Computed values

Crystal & Symmetry & Case & Functional & ⟨d(Si–O)⟩ over 4 O neighbors of the defect Si [Å] & 2nd shortest d(O–Si) at the defect [Å] \\
\hline
monoclinic GaInO$_{4}$Zn & P2/m, #10 & silicon–oxygen defect pair (Si$_{Ga}$–O$_{i}$), Ga and Zn ordered in rows, charge -1, C1 symmetry & HSE06 at r²SCAN's lattice & 1.690 & 1.692 \\